Si40C44H60 model of a-SiC:H at 42 at% H, reaction Si-Si + H2 → Si-H + H-Si of one molecule with one Si-Si bond, cleaving one typical 2.28 Å bond, attacked Si center with 2 C and 2 Si ligands, leaving Si with 3 C and 1 Si, angles to the bond at the leaving atom 103°, 112° and 117° by r2SCAN+rVV10 (remark: the glass is a bond-switching model; other bonds change too; leaves out any barrier to the bond's final parting) → zero-point correction to the transition-state energy (relative to the free gas and the empty glass) 0.10 eV
amorphous phase of Al2SiO5, reaction Al-O + H2O → Al-OH + H-O of one molecule with one Al-O bond, bond selected as typical, Al–O distance 1.8 Å, first shell of 4 O for the attacked Al and 3 Al for the leaving O, Al–O–Al angles involving the bond 123°, 127° by r2SCAN+rVV10 (remark: a learned potential made the glass; other bonds change too; the attacked bond doesn't fully break) → zero-point correction to the transition-state energy (relative to the free gas and the empty glass) 0.05 eV, zero-point correction to the reaction energy (from the free gas and the empty glass) 0.14 eV
amorphous SiO2 network averaging 1/6 OH group per Si atom (model stoichiometry Si36O75H6), reaction Si-OH + HCl → Si-Cl + H2O of one molecule with one Si-OH bond, single site chosen for low TS energy, bond length: 1.61 Å, attacked Si coordination: 4 O, leaving O coordination: 1 H + 1 Si, bond angle at that O: 125° by r2SCAN+rVV10 (remark: the glass is a bond-switching model; the highest of 2 saddles) → zero-point correction to the transition-state energy (relative to the free gas and the empty glass) 0.12 eV
a-SiCN:H (39 at.% H, Si36N22C28H54), reaction Si-H + H2 → Si-H + H2 of one molecule with one Si-H bond, local environment of one typical 1.49 Å bond: 1 H, 1 N and 2 C around the attacked Si, 1 Si on the leaving H by r2SCAN+rVV10 (remark: the glass is a bond-switching model; other bonds change too) → zero-point correction to the transition-state energy (relative to the free gas and the empty glass) 0.08 eV
amorphous Hf2Si2O5N2, reaction Hf-N + NH3 → Hf-NH2 + H-N of one molecule with one Hf-N bond, at one 2.38 Å bond picked as typical, with the attacked Hf bonded to 4 O and 2 N, and the leaving N to 2 Si and 2 Hf at angles of 94°, 96° and 141° to the bond by r2SCAN+rVV10 (remark: a learned potential made the glass; other bonds change too; the highest of 2 saddles) → zero-point correction to the transition-state energy (relative to the free gas and the empty glass) 0.09 eV
hydrogenated amorphous silicon nitride (SiN:H) with 20% H (modelled as Si44N62H26), reaction Si-H + HF → Si-F + H2 of one molecule with one Si-H bond, at one 1.48 Å bond picked for a low transition state, with the attacked Si bonded to H at 1.48, N at 1.71, N at 1.76 and N at 1.79 Å, and the leaving H to 1 Si by r2SCAN+rVV10 (remark: the glass is a bond-switching model; other bonds change too; the highest of 2 saddles; a higher saddle may lie on the way) → zero-point correction to the transition-state energy (relative to the free gas and the empty glass) -0.07 eV
methylated amorphous SiO2 (a model of SiOCH), with 2.8 Si-CH3 and 1.4 OH per nm², reaction O-H* + Mo(MeCp)(CO)2(NO) → O-Mo(CO)2(NO)* + MeCpH (Mo(MeCp)(CO)2(NO) = dicarbonyl(methylcyclopentadienyl)(nitrosyl)molybdenum), 1.45 nm² cell by r2SCAN+rVV10 (remark: one patch of a glass that a learned potential made; the slab may have a lower form) → zero-point correction to the transition-state energy (relative to the separated reactants) -0.10 eV
amorphous phase of Si2N2O, reaction Si-O + HBr → Si-Br + H-O of one molecule with one Si-O bond, single typical site: bond length 1.64 Å, Si under attack with 1 O and 3 N neighbors, departing O with 2 Si neighbors and a bond angle of 126° by r2SCAN+rVV10 (remark: a learned potential made the glass; the highest of 2 saddles; rough, as the saddle's unstable mode wasn't resolved) → zero-point correction to the transition-state energy (relative to the free gas and the empty glass) 0.13 eV